First-principles data

Calculations on CsYHgTe$_3$ in No. 63 with HSEsol yield an E$_{form}$ of -1.19 eV/atom.